First-principles data

formula, system, theory, remark, result
"(1̄11) surface of monoclinic HfO₂, originally clean, then F-substituted (O replaced by 2 F, 5.3 per nm²)", "recoil ejection of HfF4 from the surface, kick along the outward normal to the group HfF4 as a whole with ligands that it shared with its neighbours, which has 3 Hf-O, 1 Hf-F and 4 F-Hf bonds to the surface and whose Hf lies 1.86 Å below the highest atom, 1.31 nm² cell at 0 K, one trajectory after a recoil of 15.76 eV, the departing fragment being the kicked atoms with any ligands that hung on them, less any that have broken away", r²SCAN molecular dynamics, "may be off, as the trajectory didn't conserve energy well", rise of the departing fragment at 15.62 fs 0.52 angstrom; rise of the departing fragment at 34.13 fs 1.07 angstrom; rise of the departing fragment at 52.71 fs 1.54 angstrom; rise of the departing fragment at 76.64 fs 2.04 angstrom; rise of the departing fragment at 103.64 fs 2.52 angstrom; rise of the departing fragment at 133.47 fs 3.04 angstrom
"fluorinated α-Al2O3(0001), with 15.3 bridging F per nm², then modified (O replaced by 2 F: 0.7 per nm²)", "recoil ejection of AlF from the surface, kick along the outward normal to the group AlF as a whole with ligands that it shared with its neighbours, which has 2 Al-O, 3 Al-F and 1 F-Al bonds to the surface and whose Al lies 3.50 Å below the highest atom, 1.37 nm² cell at 0 K, one trajectory after a recoil of 13.75 eV, the departing fragment being the kicked atoms with any ligands that hung on them, less any that have broken away", r²SCAN molecular dynamics, "may be off, as the trajectory didn't conserve energy well", rise of the departing fragment at 81.6 fs 3.53 angstrom; rise of the departing fragment at 102.02 fs 4.04 angstrom; rise of the departing fragment at 131.64 fs 4.52 angstrom; rise of the departing fragment at 165.58 fs 5.01 angstrom; rise of the departing fragment at 365.52 fs 5.52 angstrom
"restructured form of amorphous InGaZnO₄ with OH, subsequently with OH swapped for F at 3.4/nm²", "recoil ejection of InF from the surface, kick along the outward normal to the group InF as a whole, which has 4 In-O and 1 In-F bonds to the surface and whose In lies 1.99 Å below the highest atom, 1.16 nm² cell at 0 K, one trajectory after a recoil of 8.959 eV, the departing fragment being the kicked atoms with any ligands that hung on them, less any that have broken away", r²SCAN molecular dynamics, "may be off, as the trajectory didn't conserve energy well; a learned potential made the glass", rise of the departing fragment at 193.3 fs 3.50 angstrom; rise of the departing fragment at 269.8 fs 4.01 angstrom; rise of the departing fragment at 335.8 fs 4.51 angstrom; rise of the departing fragment at 421.3 fs 5.00 angstrom; rise of the departing fragment at 497.8 fs 5.50 angstrom
Si(100)(2×1) with H–Si–Si–H dimers after replacement of H by Br to a coverage of 0.8 × 10¹⁴ atoms/cm², "recoil ejection of SiBr from the surface, kick along the outward normal to the group SiBr as a whole, which has 3 Si-Si bonds to the surface and whose Si lies 2.08 Å below the highest atom, 1.18 nm² cell at 0 K, one trajectory after a recoil of 19.06 eV, the departing fragment being the kicked atoms with any ligands that hung on them, less any that have broken away", r²SCAN molecular dynamics, -, rise of the departing fragment at 9.02 fs 0.52 angstrom; rise of the departing fragment at 18.4 fs 1.04 angstrom; rise of the departing fragment at 28.01 fs 1.53 angstrom; rise of the departing fragment at 37.96 fs 2.01 angstrom; rise of the departing fragment at 50 fs 2.57 angstrom; rise of the departing fragment at 60.77 fs 3.04 angstrom